Computed values

Within r2SCAN+D4, Fr2CsI3Cl6 (C2/m) is found to have a mixing energy relative to FrICl₂ and CsICl₂ in the R3̄m structure of 0.398 meV atom⁻¹.